a single oxygen vacancy flanked by 2 N that substitute for 2 O, near the interface of amorphous SiO2 on amorphous InGaZnO4 (0.7 Å into the amorphous InGaZnO4 from interface 2) was studied in HSE06 hybrid DFT (remark: one site in one model; shallow levels aren't counted; its depth differs with its charge), where its equilibrium charge state for EF = E_VBM of a-InGaZnO4 equals 2 e and its thermodynamically stable charge state for EF at the a-InGaZnO4 CBM equals 1 e.
O-deficient site (V_O) with added N close to the a-Al2O3/a-InGaZnO4 interface (6.6 Å into the amorphous InGaZnO4 from interface 2) was studied in TASK (remark: one site in one model; shallow levels aren't counted; the defect moves or rebonds away from this site; includes a wider rearrangement of the stack; a more oxidized form may be more stable), where its equilibrium charge state for EF = E_VBM of a-InGaZnO4 equals 5 e and its thermodynamically stable charge state for EF at the a-InGaZnO4 CBM equals -1 e.